Crystal	Symmetry	System	Functional	Remark	Result
hydroxylated α-Al2O3(1-102), with 4.1 terminal OH and 4.1 bridging OH per nm², after adsorbing 0.8 HF per nm²	-	lateral cell area of 1.22 nm²	r2SCAN+rVV10	from a provisional projection; the starting surface has a lower form	mean ICOHP of the intact Al–O back bonds before modification, for surface Al bonded to 1 F of the added atoms -4.15 eV; average Al-O back-bond ICOHP after surface modification (unbroken bonds, surface Al with 1 added F) -4.38 eV
reaction HfHCp(NH)Cl* → HfHCpCl* + NH* on Hf/N-terminated HfN(100)	-	-	rev-vdW-DF2	this method missed its lab check	activation barrier relative to the adsorbed reactant 1.68 eV
zinc-blende SiC (3C, F-43m) containing 7.6×10²⁰ S atoms/cm³ in place of 1.56% of the Si atoms	-	periodic doping, neutral charge state, lattice vectors held at pristine r2SCAN values, -43m symmetry at the dopant, SOC off	LAK on r2SCAN geometries	not checked against measurements; another form is close in energy, and other methods may prefer it	penetration of the Fermi level into the rigid conduction band of the undoped host filled with as many electrons 0.627 eV; g(EF) of the undoped host in the rigid-band model at equal electron concentration 4e+21 per eV per cm³
amorphous indium gallium oxide with an atomic In:Ga ratio of 2:1	-	O atom (bonded to 2 In and 1 Ga at 1.84 to 2.17 Å), quenched structure 7, no defects	r2SCAN with semicore states	such values missed their lab check; a learned potential made the glass	C_Q(¹⁷O) 4.99 MHz
Si(100)-(2×1) slab fully H-capped at the dimers, one H per dimer atom	-	etch step (*Si)2(*SiH)SiH + H2O(g) + H2O(g) → (*Si)2SiH(OH) + *SiH2 + H2O(g) (H2O breaking the Si-Si dimer bond, with a second H2O as the proton's relay), lateral cell area of 1.18 nm²	RPBE//r2SCAN+rVV10	not checked against measurements	coadsorption energy of the two molecules before reaction (negative = bound) 0.13 eV
Ni3Si (trinickel silicide)	Pm-3m, No. 221	I_i migration, lowest-energy state has I occupying a Si site with that Si displaced, partial pressures of HI and H2 both 1 bar, assuming dilute solution and no compound	RPBE + harmonic transition-state theory on rescaled r2SCAN geometries and vibrations	not checked against measurements; the lowest interstitial has a host atom off its site, which may take a high barrier to reach; the whole cell distorts with the interstitial, so it may depend much on the cell's size; the small cell strains the interstitial, raising its energy; the small cell strains the saddle, raising its energy; one saddle of the network is mostly a move of host atoms, with an assumed prefactor; a lower path may have been missed; reaching this path from the most stable site may cost more	log10 P (permeability in atoms/m/s, T = 100 °C) -105.6; log10 P (permeability in atoms/m/s, T = 400 °C) -51.0; log10 P (permeability in atoms/m/s, T = 800 °C) -25.6
V on Mo's site in amorphous MoN	-	mean over sites	r2SCAN meta-GGA	not checked against measurements; a learned potential made the glass	formation energy of the substitutional atom, bulk V and Mo references -1.24 eV
interstitial Co in amorphous Na2Si2O5	-	Fermi level at the middle of the band gap	r2SCAN+rVV10 on r2SCAN geometries	not checked against measurements; a learned potential made the glass	preferred charge state 2 e